Calculated properties

Q: What does rev-vdW-DF2 give for the reaction IrCp(CO)2* + H* → Ir(CO)2* + CpH* on Ir(211) (remark: the saddle is only one stage's, and another may be higher; DFT didn't follow the whole path)?
A: The Ir-C distance in the transition state (breaking bond) is 3.17 Å, the C-H distance in the transition state (forming bond) is 1.10 Å, the magnitude of the transition state's imaginary frequency (rigid slab) is 94 cm-1, the net Bader charge on the adsorbate in the transition state is -0.31 e and the zero-point correction to the forward barrier is 0.08 eV.